Calculated properties

| compound | space group | method | result |
|---|---|---|---|
| monoclinic C<sub>11</sub>H<sub>18</sub>BNO<sub>5</sub> | P2<sub>1</sub>, no. 4 | r2SCAN+rVV10 | electron effective mass along a 1.6 m_0; m<sub>e</sub>* along b 2.3 m_0 |
| trigonal RaGaAlO<sub>4</sub> | P321, no. 150 | r2SCAN | in-plane (ab) electron effective mass 0.37 m_0; effective mass of electrons along the crystallographic c axis 0.44 m_0 |
| C12H21NO2 | Cc | r2SCAN+rVV10 | m<sub>e</sub>* along b 1.8 m_0; electron effective mass along an axis tilted 10 degrees from [101] 3.2 m_0; electron effective mass m<sub>e</sub>* at 21° from a 7.5 m_0 |
| Cs2LiNd(BO3)2 | Pbcm | r2SCAN | effective mass of electrons along the crystallographic c axis 0.97 m_0; m<sub>e</sub>* along b 1.2 m_0; electron effective mass along a 5.4 m_0 |
| triclinic C<sub>10</sub>H<sub>20</sub>N<sub>4</sub>O<sub>3</sub> | P-1, no. 2 | r2SCAN+rVV10 | m<sub>e</sub>* at 14° from b 0.92 m_0; electron effective mass along a direction 16° from the reciprocal axis c* 1.4 m_0; electron effective mass m* along a direction tilted 14° from the reciprocal axis a* 1.8 m_0 |
| monoclinic TlMn(SeO<sub>4</sub>)<sub>2</sub> | C2/m, no. 12 | r2SCAN | m<sub>e</sub>* along b 0.89 m_0 |
| rhombohedral K<sub>5</sub>HF<sub>4</sub> | R-3m, no. 166 | r2SCAN | in-plane (ab) electron effective mass 0.58 m_0; effective mass of electrons along the crystallographic c axis 0.53 m_0 |
| Ba2OBr2 | Ibam | r2SCAN+rVV10 | effective mass of electrons along the crystallographic c axis 0.49 m_0; m<sub>e</sub>* along b 0.52 m_0; electron effective mass along a 0.83 m_0 |